Simulation summary

Ge dangling bond back-bonded to three O atoms near the GeO2/Ge(110) interface, at a depth of 2.0 Å in amorphous GeO2 from interface 2; HSE (remark: one site in one model; shallow levels aren't counted); stable charge with the Fermi level at the VBM of Ge 0.00 e; stable charge with the Fermi level at the CBM of Ge -1 e